Relaxed structures from a DFT study of interstitial Ni in Al2O3 (R-3c)

They can include metastable forms and reference structures, such as a clean host or a free molecule. Learned potentials proposed many of the starting structures, and made any amorphous part.

A periodic cell (Al76NiO114, charge -1, net moment 1 μB), relaxed in HSE06:
191
Lattice="4.7596 10.9917 -4.3321 7.1393 -9.6178 -4.3321 -11.8989 -1.374 -4.3321" pbc="T T T"
Al 0.006 -0.003 -11.074
Al 0.007 -2.763 -10.597
Al -2.364 1.417 -10.614
Al 2.379 1.377 -10.583
O -2.937 -2.971 -9.903
O -0.86 -4.162 -9.763
O -0.709 -1.256 -9.768
O 6.216 0.004 -9.754
O -3.268 0.093 -9.813
O -0.717 1.272 -9.754
O -3.105 2.891 -9.751
O -3.11 5.396 -9.75
O -3.102 -5.424 -9.75
O 1.654 -2.856 -9.747
O 4.02 -1.255 -9.746
O 1.46 0.005 -9.743
O 4.025 1.264 -9.746
O 1.654 2.859 -9.742
O -0.922 4.121 -9.743
Al -2.388 -1.359 -9.031
Al 7.139 -1.382 -8.953
Al -4.75 -5.507 -8.902
Al 0.007 -5.504 -8.898
Al 2.377 -1.368 -8.902
Al 0.003 2.748 -8.902
Al -4.749 2.777 -8.905
Al 4.76 2.75 -8.903
Al -2.389 6.87 -8.894
Ni -4.536 -2.02 -8.658
Al -4.762 -8.253 -8.422
Al -2.381 -4.096 -8.44
Al 2.373 -4.119 -8.419
Al -0.013 0.005 -8.418
Al 4.768 0.004 -8.413
Al 9.527 -0.003 -8.428
Al -2.376 4.126 -8.421
Al 2.381 4.119 -8.425
Al -4.76 8.245 -8.424
Al -4.74 0.108 -8.251
O 5.673 -1.437 -7.66
O -3.834 -9.622 -7.58
O -1.651 -8.354 -7.575
O -6.414 -8.347 -7.581
O -4.034 -6.79 -7.572
O 0.728 -6.756 -7.583
O -6.225 -5.502 -7.582
O -1.454 -5.493 -7.582
O 3.298 -5.491 -7.575
O -4.02 -4.306 -7.551
O 0.731 -4.231 -7.569
O 5.482 -4.246 -7.59
O 7.879 -2.665 -7.631
O -1.657 -2.626 -7.567
O 3.096 -2.636 -7.58
O 0.918 -1.368 -7.58
O 10.475 -1.39 -7.625
O -6.466 -0.086 -7.568
O -1.661 -0.094 -7.578
O 3.114 -0.11 -7.572
O 7.872 -0.124 -7.611
O 0.732 1.489 -7.581
O 5.485 1.527 -7.619
O 10.264 1.489 -7.603
O -6.21 2.758 -7.569
O -1.448 2.757 -7.575
O 3.297 2.756 -7.58
O 8.056 2.759 -7.601
O -4.028 4.041 -7.583
O 0.73 4.011 -7.58
O 5.489 4.022 -7.575
O -6.395 5.604 -7.591
O -1.657 5.602 -7.578
O 3.109 5.605 -7.579
O -3.841 6.873 -7.578
O 0.923 6.86 -7.558
O -6.4 8.131 -7.583
O -4.031 9.731 -7.579
O -6.463 -2.653 -7.543
O -3.993 1.578 -7.55
O -1.664 8.113 -7.538
O -4.015 -1.057 -7.006
Al 9.557 -2.791 -6.786
Al -7.146 -6.855 -6.738
Al -2.379 -6.866 -6.742
Al 2.375 -6.862 -6.732
Al 4.744 -2.761 -6.745
Al -0.015 -2.741 -6.739
Al -7.153 1.389 -6.725
Al -2.35 1.388 -6.696
Al 2.381 1.38 -6.736
Al 7.142 1.371 -6.707
Al -4.757 5.505 -6.735
Al -0.006 5.489 -6.738
Al 4.76 5.496 -6.74
Al -2.385 9.625 -6.73
Al -4.762 -2.753 -6.585
Al 7.133 -1.43 -6.38
Al 2.378 -9.602 -6.257
Al -4.755 -5.512 -6.258
Al -0.007 -5.489 -6.258
Al 4.759 -5.496 -6.25
Al 2.371 -1.374 -6.253
Al 4.771 2.744 -6.253
Al 0.009 2.756 -6.257
Al 2.384 6.861 -6.255
Al 7.138 6.877 -6.263
Al -7.158 -1.371 -6.243
Al -2.393 -1.346 -6.239
Al -9.523 2.731 -6.249
Al -4.745 2.767 -6.241
Al -2.387 6.874 -6.249
O 6.165 0.115 -5.694
O 6.191 -2.81 -5.455
O 4.033 -9.731 -5.417
O 1.647 -8.117 -5.417
O 6.409 -8.131 -5.409
O -0.921 -6.868 -5.415
O 3.837 -6.863 -5.413
O -3.106 -5.619 -5.401
O 1.643 -5.605 -5.413
O 6.411 -5.618 -5.41
O -5.489 -4.036 -5.382
O -0.733 -4.01 -5.406
O 4.01 -4.022 -5.418
O -8.082 -2.753 -5.405
O -3.303 -2.764 -5.351
O 1.446 -2.745 -5.414
O -10.252 -1.485 -5.41
O -0.733 -1.478 -5.404
O 4.009 -1.504 -5.41
O -7.879 0.117 -5.4
O 1.644 0.114 -5.414
O -10.444 1.362 -5.412
O -5.668 1.367 -5.415
O -0.894 1.399 -5.402
O 3.803 1.397 -5.411
O -7.863 2.626 -5.412
O 1.646 2.644 -5.412
O 6.413 2.648 -5.376
O -3.098 2.668 -5.398
O -5.476 4.236 -5.404
O -0.728 4.235 -5.413
O 4.039 4.231 -5.415
O -3.303 5.506 -5.408
O 1.465 5.483 -5.418
O 6.22 5.504 -5.417
O -0.725 6.743 -5.436
O 4.036 6.75 -5.42
O 1.658 8.351 -5.428
O 6.405 8.355 -5.42
O 3.842 9.616 -5.42
O -5.598 -1.534 -5.264
O -3.031 0.18 -5.295
Al 4.749 -8.247 -4.576
Al -2.379 -4.131 -4.561
Al 2.368 -4.121 -4.574
Al -9.521 -0.002 -4.563
Al -4.743 -0.016 -4.585
Al -0.003 0.007 -4.566
Al 4.734 0.018 -4.591
Al -2.381 4.134 -4.564
Al 2.387 4.117 -4.574
Al 4.764 8.242 -4.579
Al 2.375 -6.869 -4.091
Al 4.752 -2.754 -4.097
Al -0.005 -2.743 -4.092
Al -7.134 1.365 -4.082
Al -2.377 1.389 -4.051
Al 2.37 1.38 -4.088
Al -0.003 5.478 -4.103
Al 4.774 5.492 -4.097
Al -4.771 -2.751 -4.02
O 3.097 -2.864 -3.251
O 3.125 5.361 -3.265
O 3.102 -5.38 -3.248
O 0.917 -4.12 -3.25
O -1.646 -2.863 -3.239
O -4.027 -1.257 -3.228
O 0.729 -1.261 -3.248
O -6.219 0.013 -3.226
O -1.439 0.01 -3.221
O 3.281 0.005 -3.247
O -4.036 1.276 -3.223
O 0.729 1.266 -3.241
O -1.648 2.866 -3.233
O 3.098 2.863 -3.241
O 0.921 4.116 -3.249
Al -2.37 -1.371 -2.403
Al 2.375 -1.375 -2.409
Al 0 2.749 -2.398
Al 0.001 0.003 -1.92
